Simulation summary

Task: estimate the r²SCAN result for AgNi₉V₂ (space group P4/mmm, No. 123).
Answer: field gradient Vzz (V) 0.26 ×10²¹ V/m², field gradient's asymmetry (V) 0.00, quadrupole coupling size (V) 0.326 MHz, highest NQR line (V) 0.070 MHz, field gradient Vzz (Ag) 0.29 ×10²¹ V/m² and field gradient's asymmetry (Ag) 0.00